DFT results

Within DFT-HSE06, NaLiSe (F-43m) is found to have a length of lattice vector a of 6.448 angstrom, a crystal density of 2.698 g/cm3 and a mean nearest-neighbour distance of 2.792 angstrom.
HfTaCu (P4/nmm) was studied in AM05, where its average volume per atom equals 17 Å³ per atom.
Within DFT-r2SCAN, tetragonal KZn2AlS4 (No. 121) is found to have an εs of 9.
trigonal Sr3Ti2ZrO9 (No. 164) ((0001) biaxial strain, ε = -2.4%) was studied in DFT-HSE06, where its theoretical VBM–CBM gap equals 3.7 eV.
cubic Cs2RbScF6 (No. 225) (lattice fixed to that of Cs2RbAlF6) was studied in DFT-r2SCAN, where its wavenumber of the lowest-lying optical phonon at the Brillouin zone centre (negative if imaginary) equals -54.62 cm⁻¹, its average ε∞ equals 2.329, its polarization-averaged long-wavelength refractive index equals 1.526 and its birefringence (ne − no) equals 0.000.
rhombohedral AcKSe2 (No. 166) ((0001)-plane biaxial strain: -3%, cell clamped out of plane) was studied in r2SCAN+D3(BJ), where its E_strain equals 18.52 meV atom⁻¹ and its mean in-plane normal stress in the tension-positive convention equals -3.095 GPa.
tetragonal NiCo4 (No. 87) was studied in r2SCAN+rVV10, where its average volume per atom equals 11 Å³ per atom.
tetragonal BaZn2GeGa (No. 107) was studied in DFT (LDA), where its average volume per atom equals 20 Å³ per atom.
Within PET-OMAD-S (machine-learned potential), cubic LiTiRhPb (No. 216) is found to have an average volume per atom of 16 Å³ per atom.
monoclinic BaGa2O4 (No. 5) was studied in DFT-r2SCAN, where its transverse elastic wave velocity in the polycrystal equals 2.592 km/s and its Debye temperature (elastic) equals 343.6 K.
Within DFT-r2SCAN, cubic NbNiCo4 (No. 216) is found to have a crystal density of 8.938 g/cm3, a mean nearest-neighbour distance of 2.468 angstrom, a length of lattice vector a of 6.603 angstrom and a mean distance between the nickel site and the 16 closest atoms of 2.768 angstrom.
Lu2BrClI4 (Pm) was studied in r2SCAN+D3(BJ), where its average volume per atom equals 36 Å³ per atom.
InGa3AlP5 (R3m) was studied in B3LYP (remark: without LO-TO splitting), where its maximum zone-center phonon frequency (no LO-TO splitting) equals 444 cm⁻¹.
Within DFT-PBEsol, monoclinic KLa2NbO6 (No. 12) ((001) biaxial strain, ε = +2%) is found to have a wavenumber of the lowest-lying optical phonon at the Brillouin zone centre (negative if imaginary) of 84.42 cm⁻¹.
cubic V6AlGe (No. 200) was studied in DFT-PBEsol, where its average volume per atom equals 13 Å³ per atom.
InGaSb2 (P2/m) (on the lattice of InAuSb2) was studied in DFT-r2SCAN, where its mean nearest-neighbour distance equals 2.891 angstrom and its mean distance between the gallium site and the 6 closest atoms equals 2.902 angstrom.